Simulation summary

Calculations on the reaction Rh(cod)(Cp)* → Rh(Cp)* + cod* on Rh(211) precovered with 7.9 O per nm² (1.78 nm² cell, cod: 1,5-cyclooctadiene) with harmonic transition-state theory on r2SCAN+rVV10//rev-vdW-DF2 (remark: the same calculation in rev-vdW-DF2 missed its lab check on clean surfaces' barriers; the surface itself rearranges; the layer rearranges into a higher form than its reference, and a lower one may exist; an adsorbate's ring lies on the surface, and has nearly left its metal; DFT didn't follow the whole path; the slab's lower magnetic state isn't used; may be too fast, as any rise to the separated fragments isn't counted) yield a 200 °C forward rate constant, log10(k/s⁻¹) of -0.8, a 300 °C forward rate constant, log10(k/s⁻¹) of 2.1 and a 400 °C forward rate constant, log10(k/s⁻¹) of 4.2.
Calculations on the step H$_{2}$O* → OH* + H* on p-cymene-precovered Ru(10$\bar{1}$5) (0.6 p-cymene/nm²) (1.69 nm² cell, cymene: p-cymene) with harmonic transition-state theory on RPBE//rev-vdW-DF2 (remark: the search may have missed a lower arrangement of the layer) yield a 200 °C forward rate constant, log10(k/s⁻¹) of 3.6, a 300 °C forward rate constant, log10(k/s⁻¹) of 5.2, a 400 °C forward rate constant, log10(k/s⁻¹) of 6.3 and a lg(k$_{rev}$/s⁻¹) at 300 °C, site-normalised, unit coverages of -1.6.
With harmonic transition-state theory on RPBE//rev-vdW-DF2, we obtain for the reaction Si2H6* + F* → SiH3SiH2* + HF* on Si-terminated tetragonal WSi2(112) precovered with 14.5 F per nm² (1.24 nm² cell) (remark: the surface itself rearranges; the layer rearranges into a lower form than its reference; the layer has a lower arrangement that the search missed; the layer rearranges into a higher form than its reference, and a lower one may exist; may include a further rebuilding of the surface) a log10(k$_{f}$/s⁻¹) at 200 °C, per site at unit coverages of -16.4, a log10(k$_{f}$/s⁻¹) at 300 °C, per site at unit coverages of -11.5 and a log10(k$_{f}$/s⁻¹) at 400 °C, per site at unit coverages of -8.1.
Calculations on the fragmentation of adsorbed SiCl$_{4}$ into adsorbed SiCl$_{3}$ and one chlorine adatom on the Si-terminated (111) face of C54 TiSi$_{2}$ precovered with iodine at an areal density of 5.9 atoms/nm² (1.36 nm² of surface per periodic cell) with harmonic transition-state theory on RPBE//rev-vdW-DF2 (remark: the layer has a lower arrangement that the search missed; the barrier may be too high, as the path starts above the reactants' lowest state; the layer rearranges into a higher form than its reference, and a lower one may exist; DFT didn't follow the whole path; may be too fast, as any rise to the separated fragments isn't counted; the reactant is unbound in this method, so this means little) yield a 200 °C forward rate constant, log10(k/s⁻¹) of -15.4, a 300 °C forward rate constant, log10(k/s⁻¹) of -10.6 and a 400 °C forward rate constant, log10(k/s⁻¹) of -7.2.
Calculations on the reaction Ni(CH2CHCH2)(Cp)* → Ni(CH2CHCH2)* + (Cp)* on Ni-terminated δ-Ni2Si(100) (axes b < a < c) precovered with 5.7 CH3 per nm² (1.05 nm² cell) with harmonic transition-state theory on optB88-vdW//rev-vdW-DF2 (remark: the same calculation in rev-vdW-DF2 missed its lab check on clean surfaces' barriers; the layer rearranges into a higher form than its reference, and a lower one may exist; no saddle, and the path may rise further; may be too fast, as any rise to the separated fragments isn't counted) yield a 200 °C forward rate constant, log10(k/s⁻¹) of 5.4, a 300 °C forward rate constant, log10(k/s⁻¹) of 6.7 and a 400 °C forward rate constant, log10(k/s⁻¹) of 7.6.
Calculations on the reaction CH3C(O)2CHC(CH3)O* → CH3C(O)2CHC(CH2)O* + H* on Ir(100) with harmonic transition-state theory on rev-vdW-DF2 (remark: this method missed its lab check on barriers) yield a 200 °C forward rate constant, log10(k/s⁻¹) of 10.0, a 300 °C forward rate constant, log10(k/s⁻¹) of 10.6, a 400 °C forward rate constant, log10(k/s⁻¹) of 11.0 and a lg(k$_{rev}$/s⁻¹) at 300 °C, site-normalised, unit coverages of 3.7.
Calculations on MoO$_{2}$I(ads) → MoOI(ads) + O(ads) on Si-terminated Mo$_{5}$Si$_{3}$(110) with harmonic transition-state theory on optB88-vdW//rev-vdW-DF2 (remark: the same calculation in rev-vdW-DF2 missed its lab check on barriers; the saddle has no imaginary mode on a rigid slab) yield a 200 °C forward rate constant, log10(k/s⁻¹) of 8.7, a 300 °C forward rate constant, log10(k/s⁻¹) of 9.6, a 400 °C forward rate constant, log10(k/s⁻¹) of 10.2 and a lg(k$_{rev}$/s⁻¹) at 300 °C, site-normalised, unit coverages of 5.5.
Calculations on the reaction AlH3(N(CH3)3)* → AlH2(N(CH3)3)* + H* on Al-terminated θ-CuAl2(001) precovered with 21.9 Cu per nm² (1.46 nm² of surface per periodic cell) with harmonic transition-state theory on rev-vdW-DF2 (remark: this method missed its lab check on clean surfaces' barriers; the surface itself rearranges; the layer rearranges into a lower form than its reference; an adsorbed state may be short-lived; it may split as it lands; the layer has a lower arrangement that the search missed; counts from the reactant's rearranged layer; the layer is metastable; may be too fast, as any rise to the separated fragments isn't counted) yield a 200 °C forward rate constant, log10(k/s⁻¹) of 12.5, a 300 °C forward rate constant, log10(k/s⁻¹) of 12.6 and a 400 °C forward rate constant, log10(k/s⁻¹) of 12.7.
Calculations on the transfer of one hydrogen atom from HCHO* to the surface, leaving HCO*, on Mo(110) initially covered with 2.3 Cp rings/nm² (1.75 nm² of surface per periodic cell) with harmonic transition-state theory on rev-vdW-DF2 (remark: this method missed its lab check on clean surfaces' barriers) yield a 200 °C forward rate constant, log10(k/s⁻¹) of 10.6, a 300 °C forward rate constant, log10(k/s⁻¹) of 11.1, a 400 °C forward rate constant, log10(k/s⁻¹) of 11.4 and a lg(k$_{rev}$/s⁻¹) at 300 °C, site-normalised, unit coverages of 6.7.
Calculations on the reaction IrF6* + Al* → IrF5* + AlF* on Al/Ir-terminated IrAl(110) precovered with 3.9 Al per nm² (1.02 nm² of surface per periodic cell) with harmonic transition-state theory on r2SCAN+rVV10//rev-vdW-DF2 (remark: the same calculation in rev-vdW-DF2 missed its lab check on clean surfaces' barriers; an adsorbed state may be short-lived; it may split as it lands; the saddle is mainly another motion than the bond's breaking; may be too fast, as any rise to the separated fragments isn't counted; further bonds break past the saddle) yield a log10(k$_{f}$/s⁻¹) at 200 °C, per site at unit coverages of 8.2, a log10(k$_{f}$/s⁻¹) at 300 °C, per site at unit coverages of 9.0 and a log10(k$_{f}$/s⁻¹) at 400 °C, per site at unit coverages of 9.6.
With harmonic transition-state theory on r2SCAN+rVV10//rev-vdW-DF2, we obtain for the reaction Pt(CH3)2(CO)2* → Pt(CH3)2(CO)* + CO* on Si-terminated PtSi(011) (axes b < a < c) precovered with 5.7 I per nm² (1.58 nm² of surface per periodic cell) (remark: the same calculation in rev-vdW-DF2 missed its lab check on clean surfaces' barriers; the surface itself rearranges; the barrier may be too high, as the path starts above the reactants' lowest state; no saddle was found on the path; may be too fast, as any rise to the separated fragments isn't counted) a 200 °C forward rate constant, log10(k/s⁻¹) of 4.3, a 300 °C forward rate constant, log10(k/s⁻¹) of 6.2 and a 400 °C forward rate constant, log10(k/s⁻¹) of 7.5.
Calculations on MoO$_{2}$* dissociation to MoO* + O* over Si-precovered, Si-terminated tetragonal MoSi$_{2}$(112) (16.9 adatoms/nm²) (1.24 nm² of surface per periodic cell) with harmonic transition-state theory on RPBE//rev-vdW-DF2 (remark: the surface itself rearranges; the layer rearranges into a lower form than its reference; the layer has a lower arrangement that the search missed; the barrier may be far too high, as the path may not begin at the reactant's lowest pose; the saddle has no imaginary mode on a rigid slab; counts from the reactant's rearranged layer) yield a 200 °C forward rate constant, log10(k/s⁻¹) of 8.6, a 300 °C forward rate constant, log10(k/s⁻¹) of 9.3, a 400 °C forward rate constant, log10(k/s⁻¹) of 9.8 and a lg(k$_{rev}$/s⁻¹) at 300 °C, site-normalised, unit coverages of 6.8.